Calculated properties

## amorphous InGaZnO4, O atom (bonded to 1 In, 1 Ga and 1 Zn; 2.73 Å from the defect) at an O vacancy (charge +2; the missing O was bonded to 2 In and 1 Zn; nearest metals In at 2.0 Å, In at 2.1 Å, Zn at 2.8 Å, Zn at 3.5 Å and Ga at 3.6 Å)
r²SCAN results
remark: not checked against measurements; a learned potential made the glass; includes a lasting rearrangement of the glass; without the cell's charged background, about 0.2 eV higher per unit of positive charge; with the core hole its sign may differ
initial-state O 1s binding-energy shift (relative to its element's mean in the defect-free film): -0.57 eV
initial-state O 1s binding-energy shift (relative to the same atom without the defect): 0.38 eV